DFT results

Formula; Symmetry; Case; Theory; Electron affinity [eV]
Ca2P2S6; P21/c; (100) surface, ending in S over S and Ca, from the bulk band edges; HSE06; 2.49